According to transition-state theory on RPBE with r2SCAN+rVV10's prefactor, a single Mo adatom on Cu(111) with Zr in a quarter of its top layer (remark: not checked against measurements; the added element's arrangement is assumed; only a scale, as the barrier is under 3 kT) has a single-path hopping rate in the most favourable direction at 25 °C of 2.7e+11 s⁻¹, a single-path hopping rate in the most favourable direction at 100 °C of 3.9e+11 s⁻¹, a single-path hopping rate in the most favourable direction at 250 °C of 5.9e+11 s⁻¹ and a single-path hopping rate in the most favourable direction at 400 °C of 7.4e+11 s⁻¹. At the ωB97X-D3(BJ) level, gaseous Ga(OSiH3)⁺ (doublet, cation of: (siloxo)gallium) shows a zero point energy (ZPE) of 0.789 eV, a min. harmonic vib. freq. of 48 cm^-1 and a maximum harmonic wavenumber ν̃_max of 2321 cm^-1. At the HSE06//r2SCAN+rVV10 level, initially clean bixbyite In₂O₃(111) with 20.3 adsorbed H atoms per nm² (A = 1.78 nm² per surface cell) (remark: a rebuilt layer, which a real surface needn't reach; electrons probably enter the slab's conduction band, so it's sensitive to the cell and method) shows a shift of the vacuum level from the unmodified surface, relative to the potential deep in the slab of -0.99 eV. According to HSE06, a W vacancy in a stack of amorphous SiO2 between W(110) electrodes with 1.8 more O per nm² (electrode termination layer at interface 1, bonded to 2 O and 8 W atoms, sheet density 8.8×10¹³/cm²) (remark: one site in one model; only its sign was checked against measurements) has a shift of the metal/oxide barrier for electrons (positive toward higher effective work function) of 0.08 eV. According to CCSD(T)//ωB97X-D3(BJ), the reaction FeF₂(g) + e⁻ → FeF⁻(g) + F(g) (remark: not checked against measurements) has a thermochemical reaction threshold ΔE(0 K) of 4.36 eV. According to LAK on r2SCAN geometries, a Zn atom (neighbours O at 1.97, 1.97 and 2.03 Å; H at 1.65 Å; nearest metal In at 2.93 Å; 1.65 Å from the defect) at interstitial H (charge -1; as H on metal; nearest metals Zn at 1.6 Å, In at 1.9 Å, In at 2.9 Å, Zn at 3.1 Å and In at 3.5 Å) in In-Zn-O in the amorphous phase (In:Zn at. ratio 5:1) (remark: such values missed their lab check; a learned potential made the glass; usually not the lowest form at this charge) has a ⁶⁷Zn quadrupole coupling C_Q (eQV_zz/h) of 15.2 MHz and an electric field gradient asymmetry parameter of 0.57. According to RPBE on r2SCAN geometries, an extra Sn atom in amorphous Ti42Si8N50 (relaxed from the largest voids, mean over sites) (remark: the same calculation in r2SCAN missed its lab check; a learned potential made the glass; the glass settled further at some sites; single hops understate the barrier to diffusion) has a minimum single-hop barrier of 2.74 eV and a saddle-point energy of the lowest-barrier hop relative to bulk Sn of 3.82 eV. At the PBE0-D3(BJ) level, the gas-phase reaction Sc(dmp)3 → Sc(dmp)2 + dmp (dmp: 3-dimethylaminopropyl) (remark: not checked against measurements; the functionals disagree widely) shows a reaction enthalpy for bond cleavage at 298 K of 302.1 kJ mol⁻¹ and a reaction entropy at a temperature of 298 K and a pressure of 1 bar of 248 J/(mol K).